Within r²SCAN on r²SCAN+rVV10 geometries, an unsupported 6-cation-layer slab model of the (111) surface of cubic fluorite CeO2 (Fm-3m) (1 Hf_Ce in a bare 1×2 cell of 102 Å², dopants in the first subsurface cation layer) (remark: the same calculation in r2SCAN+rVV10 missed its lab check) is found to have a segregation energy from the film's middle (negative if favorable) of -0.040 eV per Hf.